{"compound": "monoclinic Mg2Si2AsP3", "space_group": "#5", "method": "DFT (r2SCAN)", "mass per unit volume [g/cm³]": 2.64, "energy above the convex hull of competing phases [meV per atom]": 3, "cohesive energy [eV/atom]": 3.72}
{"compound": "triclinic GaSiO3", "space_group": "#1", "method": "DFT (r2SCAN)", "mass per unit volume [g/cm³]": 3.24, "energy above the convex hull of competing phases [meV per atom]": 52, "cohesive energy [eV/atom]": 5.67}